formula & space group & functional & Sommerfeld coefficient γ [mJ/(mol K²)] \\
\hline
cubic Mg$_{2}$LuLa & Fm$\bar{3}$m & PBEsol with the coupling to phonons & 13.72 \\
rock-salt InP & Fm-3m & PBEsol with the coupling to phonons & 4.79 \\
Ti3C2N & P63/mmc & PBEsol with the coupling to phonons & 5.78 \\
BaMgHg & P4/nmm & PBEsol with the coupling to phonons & 7.27 \\
hexagonal AgCuBa & P$\bar{6}$m2 & PBEsol with the coupling to phonons & 3.58 \\
rhombohedral WTi$_{3}$C$_{4}$ & R$\bar{3}$m & PBEsol with the coupling to phonons & 7.71 \\
orthorhombic RhCaSi$_{2}$ & Cmcm & PBEsol with the coupling to phonons & 7.24 \\
ScHfN2 & R-3m & PBEsol with the coupling to phonons & 2.91 \\
hexagonal Al$_{2}$Pt$_{3}$Sr & P6/mmm & PBEsol with the coupling to phonons & 4.70 \\
trigonal Pd$_{4}$Tc$_{2}$N & P3m1 & PBEsol with the coupling to phonons & 24.74 \\
hexagonal Hg$_{4}$CaSr & P6/mmm & PBEsol with the coupling to phonons & 11.66 \\
orthorhombic Bi$_{2}$Ba$_{2}$Sb & Imm2 & PBEsol with the coupling to phonons & 11.33 \\
RuZn3 & Pm-3m & PBEsol with the coupling to phonons & 4.42 \\
Sc2N & R-3m & PBEsol with the coupling to phonons & 6.44 \\
Ba2Tl3Ga & Cm & PBEsol with the coupling to phonons & 4.15 \\
hexagonal MoAs & P$\bar{6}$m2 & PBEsol with the coupling to phonons & 2.63 \\